Computed values

With PBEsol, we obtain for LaGd3Y4Bi4 intermetallic in C2/m, #12 a ΔE_mix vs. I4/mmm LaYBi and I4/mmm GdYBi of 7.99 meV/atom, a Poisson's ratio (Voigt–Reuss–Hill average) of 0.262, a polycrystalline longitudinal sound velocity of 3.470 km s⁻¹, a polycrystalline shear wave velocity of 1.970 km s⁻¹ and a Debye characteristic temperature from elastic data of 213.0 K.